Calculated properties

Calculations on rhombohedral Ba2Mg6ZnAl [R-3m] with DFT-r2SCAN yield an imaginary dielectric function ε_2 (interband only) at 3 eV of 7.8 and an imaginary dielectric function ε_2 (interband only) at 5 eV of 2.1.
Calculations on orthorhombic Ba2AgAu [Amm2] with DFT-r2SCAN yield an imaginary dielectric function ε_2 (interband only) at 0.5 eV of 27, an imaginary dielectric function ε_2 (interband only) at 0.75 eV of 23, an imaginary dielectric function ε_2 (interband only) at 1 eV of 20, an imaginary dielectric function ε_2 (interband only) at 1.25 eV of 22, an imaginary dielectric function ε_2 (interband only) at 1.5 eV of 14 and an imaginary dielectric function ε_2 (interband only) at 2 eV of 7.3.